Simulation summary

[r2SCAN+rVV10] AsP2Sb (space group R3m): avg. Bader charge (Sb) = 0.52 e, avg. Bader charge (As) = 0.08 e, avg. Bader charge (P) = -0.30 e
[r2SCAN+rVV10] CsAgBrCl (space group P4/nmm): energy above hull (E_hull) = 16 meV per atom, atomisation energy per atom = 3.06 eV atom⁻¹, mass density = 4.47 g/cm^3
[r2SCAN+U] Ba2Mg2MnF10 (space group C2/m): bulk modulus divided by modulus of rigidity = 2.65, vl = 4.86 km/s, transverse wave speed cT = 2.43 km/s, mean sound velocity vm = 2.73 km/s, TD = 339 K, minimum lattice thermal conductivity κ_min = 0.94 W/m-K
[HSE] PaMo4O12 (space group I4/mmm): maximum absolute local magnetic moment on Mo (atomic-sphere integration) = 0.67 μB, maximum absolute local magnetic moment on Pa (atomic-sphere integration) = 0.14 μB